Computed values

reaction [Cu(CH$_2$N$_5$)(H$_2$O)$_5$]⁺ ⇌ [Cu(CH$_2$N$_5$)(OH)(H$_2$O)$_3$] + H$_2$O + H⁺ in aqueous solution, ligand, in any protonation state: 5-aminotetrazolate / ωB97M-V/SMD//B3LYP-D4 with 12 explicit outer waters (remark: this method missed its lab check; the method's mean absolute error on like measurements is 1.6 log units; a structure keeps a stray imaginary mode) / −log₁₀ K$_a$ (T = 25 °C): 8.8 / Δ$_r$G⦵(25 °C): 50.2 kJ/mol
acid ionization [Hf(OH)$_4$(H$_2$O)$_2$](aq) ⇌ H⁺(aq) + [Hf(OH)$_5$(H$_2$O)]⁻(aq) / ωB97M-V/SMD//B3LYP-D4 with no outer waters and a literature proton hydration energy (remark: this method missed its lab check; the method's mean absolute error on like measurements is 4.1 log units) / −log₁₀ K$_a$ (T = 25 °C): 7.5 / Δ$_r$G⦵(25 °C): 43.1 kJ/mol
aqueous-phase conversion of [WO$_2$(C$_3$H$_2$O$_4$)(OH)(H$_2$O)]⁻ to [WO$_2$(C$_3$H$_2$O$_4$)(OH)$_2$]²⁻ with release of H⁺, ligand, in any protonation state: malonate / ωB97M-V/SMD//B3LYP-D4 with no outer waters and a literature proton hydration energy (remark: this method missed its lab check; the method's mean absolute error on like measurements is 4.1 log units) / −log₁₀ K$_a$ (T = 25 °C): 4.1 / Δ$_r$G⦵(25 °C): 23.4 kJ/mol
reaction [MoOF$_5$]⁻ + H$_2$O ⇌ [MoOF$_5$(OH)]²⁻ + H⁺ in aqueous solution / ωB97M-V/SMD//B3LYP-D4 with 12 explicit outer waters plus a DLPNO-CCSD(T) correction found without them (remark: the same calculation in ωB97M-V/SMD missed its lab check; the method's mean absolute error on like measurements is 1.9 log units) / −log₁₀ K$_a$ (T = 25 °C): 9.5
reaction [Ce(OH)$_3$(H$_2$O)$_4$]⁺ ⇌ [Ce(OH)$_4$(H$_2$O)$_2$] + H$_2$O + H⁺ in aqueous solution / PBE0-D3(BJ)/SMD//B3LYP-D4 with 12 explicit outer waters (remark: the same calculation in ωB97M-V/SMD missed its lab check; the method's mean absolute error on like measurements is 2.2 log units) / −log₁₀ K$_a$ (T = 25 °C): 8.6
acid ionization [MoO$_2$(C$_6$H$_5$O$_2$)(OH)(H$_2$O)](aq) ⇌ H⁺(aq) + [MoO$_2$(C$_6$H$_4$O$_2$)(OH)(H$_2$O)]⁻(aq), ligand, in any protonation state: catecholate / ωB97M-V/C-PCM//B3LYP-D4 with no outer waters and a literature proton hydration energy (remark: the same calculation in ωB97M-V/SMD missed its lab check) / −log₁₀ K$_a$ (T = 25 °C): -2.7
the aqueous equilibrium [Mn(C2H3N3)(H2O)5]²⁺ ⇌ [Mn(C2H2N3)(H2O)5]⁺ + H⁺, ligand, in any protonation state: 1,2,4-triazole / LC-ωPBE-D3(BJ)/SMD//B3LYP-D4 with no outer waters and a literature proton hydration energy (remark: the same calculation in ωB97M-V/SMD missed its lab check; the method's mean absolute error on like measurements is 4.1 log units) / −log₁₀ K$_a$ (T = 25 °C): 8.6
acid ionization [NbO(O$_2$)(OH)(H$_2$O)$_3$](aq) ⇌ H⁺(aq) + [NbO(O$_2$)(OH)$_2$(H$_2$O)$_2$]⁻(aq), ligand, in any protonation state: peroxide / LC-ωPBE-D3(BJ)/SMD//B3LYP-D4 with no outer waters and a literature proton hydration energy (remark: the same calculation in ωB97M-V/SMD missed its lab check; the method's mean absolute error on like measurements is 4.1 log units) / −log₁₀ K$_a$ (T = 25 °C): 6.1
deprotonation of [Pt(NH$_3$)$_2$(H$_2$O)$_2$]²⁺ in water to give [Pt(NH$_3$)$_2$(OH)(H$_2$O)]⁺ and H⁺ / PBE0-D3(BJ)/SMD//B3LYP-D4 with 12 explicit outer waters (remark: the same calculation in ωB97M-V/SMD missed its lab check; the method's mean absolute error on like measurements is 2.2 log units) / −log₁₀ K$_a$ (T = 25 °C): 3.9
dissociation of [Sb(OH)(H$_2$O)$_4$]²⁺ into [Sb(OH)$_2$(H$_2$O)$_2$]⁺, H$_2$O and H⁺ in water / ωB97M-V/SMD//B3LYP-D4 with 12 explicit outer waters plus a DLPNO-CCSD(T) correction found without them (remark: the same calculation in ωB97M-V/SMD missed its lab check; the method's mean absolute error on like measurements is 1.9 log units) / −log₁₀ K$_a$ (T = 25 °C): -5.3
the aqueous equilibrium [Zn(C5H7O2)(H2O)4]⁺ ⇌ [Zn(C5H7O2)(OH)(H2O)3] + H⁺, ligand, in any protonation state: acetylacetonate / r2SCAN-D4/SMD//B3LYP-D4 with 12 explicit outer waters (remark: the same calculation in ωB97M-V/SMD missed its lab check; the method's mean absolute error on like measurements is 2.6 log units) / −log₁₀ K$_a$ (T = 25 °C): 6.4
aqueous-phase conversion of [MoO$_2$(C$_4$H$_4$O$_6$)(OH)(H$_2$O)]⁻ to [MoO$_2$(C$_4$H$_3$O$_6$)(OH)(H$_2$O)]²⁻ with release of H⁺, ligand, in any protonation state: L-tartrate / ωB97M-V/SMD//B3LYP-D4 with no outer waters and a literature proton hydration energy (remark: this method missed its lab check; the method's mean absolute error on like measurements is 4.1 log units) / −log₁₀ K$_a$ (T = 25 °C): 1.8 / Δ$_r$G⦵(25 °C): 10.1 kJ/mol
the aqueous equilibrium [Co(NO3)(H2O)5]⁺ ⇌ [Co(NO3)(OH)(H2O)4] + H⁺, ligand, in any protonation state: nitrate / LC-ωPBE-D3(BJ)/SMD//B3LYP-D4 with no outer waters and a literature proton hydration energy (remark: the same calculation in ωB97M-V/SMD missed its lab check; the method's mean absolute error on like measurements is 4.1 log units) / −log₁₀ K$_a$ (T = 25 °C): 11.8
loss of H⁺ from C$_6$H$_{15}$NO$_3$ to give C$_6$H$_{14}$NO$_3$⁻ in water, ligand, in any protonation state: triethanolamine / r2SCAN-D4/SMD//B3LYP-D4 with 12 explicit outer waters (remark: the method's mean absolute error on like measurements is 2.0 log units) / −log₁₀ K$_a$ (T = 25 °C): 10.3
reaction [Cd(OH)(H$_2$O)$_5$]⁺ ⇌ [Cd(OH)$_2$(H$_2$O)$_3$] + H$_2$O + H⁺ in aqueous solution / DLPNO-CCSD(T)/CBS//B3LYP-D4 plus ωB97M-V/SMD solvation with no outer waters and a literature proton hydration energy (remark: the same calculation in ωB97M-V/SMD missed its lab check; the method's mean absolute error on like measurements is 4.4 log units) / −log₁₀ K$_a$ (T = 25 °C): 10.4
aqueous-phase conversion of [Ge(C$_6$H$_5$O$_7$)(OH)$_2$(H$_2$O)]⁻ to [Ge(C$_6$H$_4$O$_7$)(OH)$_2$(H$_2$O)]²⁻ with release of H⁺, ligand, in any protonation state: citrate / ωB97M-V/SMD//B3LYP-D4 with no outer waters and a literature proton hydration energy (remark: this method missed its lab check; the method's mean absolute error on like measurements is 4.1 log units) / −log₁₀ K$_a$ (T = 25 °C): 4.8 / Δ$_r$G⦵(25 °C): 27.6 kJ/mol
deprotonation of [VF(H$_2$O)$_5$]²⁺ in water to give [VF(OH)(H$_2$O)$_4$]⁺ and H⁺ / LC-ωPBE-D3(BJ)/SMD//B3LYP-D4 with no outer waters and a literature proton hydration energy (remark: the same calculation in ωB97M-V/SMD missed its lab check; the method's mean absolute error on like measurements is 4.1 log units) / −log₁₀ K$_a$ (T = 25 °C): 0.1
dissociation of aqueous C$_6$H$_6$N$_3$⁺ into H⁺ and C$_6$H$_5$N$_3$, ligand, in any protonation state: benzotriazole / PBE0-D3(BJ)/SMD//B3LYP-D4 with no outer waters and a literature proton hydration energy (remark: the same calculation in ωB97M-V/SMD missed its lab check; the method's mean absolute error on like measurements is 3.8 log units) / −log₁₀ K$_a$ (T = 25 °C): -0.8
deprotonation of [Rh(OH)(H$_2$O)$_5$]²⁺ in water to give [Rh(OH)$_2$(H$_2$O)$_4$]⁺ and H⁺ / PBE0-D3(BJ)/SMD//B3LYP-D4 with 12 explicit outer waters (remark: the same calculation in ωB97M-V/SMD missed its lab check; the method's mean absolute error on like measurements is 2.2 log units) / −log₁₀ K$_a$ (T = 25 °C): 3.4
the aqueous equilibrium [Ni(C2H4NO2)(H2O)4]⁺ ⇌ [Ni(C2H4NO2)(OH)(H2O)3] + H⁺, ligand, in any protonation state: glycinate / ωB97M-V/SMD//B3LYP-D4 with 12 explicit outer waters (remark: this method missed its lab check; the method's mean absolute error on like measurements is 1.6 log units) / −log₁₀ K$_a$ (T = 25 °C): 10.4 / Δ$_r$G⦵(25 °C): 59.3 kJ/mol
aqueous equilibrium [SiF(OH)4]⁻ ⇌ [SiO2F(OH)]²⁻ + H2O + H⁺ / r2SCAN-D4/SMD//B3LYP-D4 with 12 explicit outer waters (remark: the same calculation in ωB97M-V/SMD missed its lab check; the method's mean absolute error on like measurements is 2.6 log units) / −log₁₀ K$_a$ (T = 25 °C): 7.3
aqueous-phase conversion of [TeO(OH)$_5$]⁻ to [TeO$_2$(OH)$_4$]²⁻ with release of H⁺ / ωB97M-V/SMD//B3LYP-D4 with no outer waters and a literature proton hydration energy (remark: this method missed its lab check; the method's mean absolute error on like measurements is 4.1 log units) / −log₁₀ K$_a$ (T = 25 °C): 14.3 / Δ$_r$G⦵(25 °C): 81.7 kJ/mol
formation of neutral [Ag(NH$_2$OH)(OH)] from [Ag(NH$_2$OH)(H$_2$O)$_3$]⁺ in aqueous solution with release of H⁺ and 2 H$_2$O, ligand, in any protonation state: hydroxylamine / r2SCAN-D4/SMD//B3LYP-D4 with no outer waters and a literature proton hydration energy (remark: the same calculation in ωB97M-V/SMD missed its lab check; the method's mean absolute error on like measurements is 4.0 log units) / −log₁₀ K$_a$ (T = 25 °C): 8.5
the aqueous equilibrium [RuF(OH)(H2O)4]²⁺ ⇌ [RuF(OH)2(H2O)3]⁺ + H⁺ / PBE0-D3(BJ)/SMD//B3LYP-D4 with 12 explicit outer waters (remark: the same calculation in ωB97M-V/SMD missed its lab check; the method's mean absolute error on like measurements is 2.2 log units) / −log₁₀ K$_a$ (T = 25 °C): -2.2
acid ionization [WO$_2$Cl$_2$(H$_2$O)$_2$](aq) ⇌ H⁺(aq) + [WO$_2$Cl$_2$(OH)(H$_2$O)]⁻(aq) / PBE0-D3(BJ)/SMD//B3LYP-D4 with no outer waters and a literature proton hydration energy (remark: the same calculation in ωB97M-V/SMD missed its lab check; the method's mean absolute error on like measurements is 4.1 log units) / −log₁₀ K$_a$ (T = 25 °C): -1.8
deprotonation of [Pd(NH$_3$)$_2$(H$_2$O)$_2$]²⁺ in water to give [Pd(NH$_3$)$_2$(OH)(H$_2$O)]⁺ and H⁺ / LC-ωPBE-D3(BJ)/SMD//B3LYP-D4 with no outer waters and a literature proton hydration energy (remark: the same calculation in ωB97M-V/SMD missed its lab check; the method's mean absolute error on like measurements is 4.1 log units) / −log₁₀ K$_a$ (T = 25 °C): 5.6
reaction [Te(OH)$_3$(H$_2$O)$_2$]⁺ ⇌ [TeO(OH)$_2$(H$_2$O)] + H$_2$O + H⁺ in aqueous solution / LC-ωPBE-D3(BJ)/SMD//B3LYP-D4 with no outer waters and a literature proton hydration energy (remark: the same calculation in ωB97M-V/SMD missed its lab check; the method's mean absolute error on like measurements is 4.1 log units) / −log₁₀ K$_a$ (T = 25 °C): 1.9
deprotonation of [InF(H$_2$O)$_5$]²⁺ in water to give [InF(OH)(H$_2$O)$_4$]⁺ and H⁺ / PBE0-D3(BJ)/SMD//B3LYP-D4 with no outer waters and a literature proton hydration energy (remark: the same calculation in ωB97M-V/SMD missed its lab check; the method's mean absolute error on like measurements is 4.1 log units) / −log₁₀ K$_a$ (T = 25 °C): 3.0
acid ionization [Ta(C$_2$H$_3$O$_2$)(OH)$_4$(H$_2$O)](aq) ⇌ H⁺(aq) + [Ta(C$_2$H$_3$O$_2$)(OH)$_5$]⁻(aq), ligand, in any protonation state: acetate / r2SCAN-D4/SMD//B3LYP-D4 with 12 explicit outer waters (remark: the same calculation in ωB97M-V/SMD missed its lab check; the method's mean absolute error on like measurements is 2.6 log units) / −log₁₀ K$_a$ (T = 25 °C): 3.3
deprotonation of [Zn(NH$_2$OH)(H$_2$O)$_5$]²⁺ in water to give [Zn(NH$_2$OH)(OH)(H$_2$O)$_4$]⁺ and H⁺, ligand, in any protonation state: hydroxylamine / ωB97M-V/SMD//B3LYP-D4 with 12 explicit outer waters (remark: this method missed its lab check; the method's mean absolute error on like measurements is 1.6 log units) / −log₁₀ K$_a$ (T = 25 °C): 6.2 / Δ$_r$G⦵(25 °C): 35.6 kJ/mol
dissociation of [Cr(C$_3$H$_4$N$_2$)(H$_2$O)$_5$]³⁺ into [Cr(C$_3$H$_4$N$_2$)(OH)(H$_2$O)$_4$]²⁺ and H⁺ in water, ligand, in any protonation state: imidazole / PBE0-D3(BJ)/SMD//B3LYP-D4 with 12 explicit outer waters (remark: the same calculation in ωB97M-V/SMD missed its lab check; the method's mean absolute error on like measurements is 2.2 log units) / −log₁₀ K$_a$ (T = 25 °C): 3.2
the aqueous equilibrium [CdCl3(H2O)3]⁻ ⇌ [CdCl3(OH)]²⁻ + 2 H2O + H⁺ / PBE0-D3(BJ)/SMD//B3LYP-D4 with no outer waters and a literature proton hydration energy (remark: the same calculation in ωB97M-V/SMD missed its lab check; the method's mean absolute error on like measurements is 4.1 log units) / −log₁₀ K$_a$ (T = 25 °C): 10.5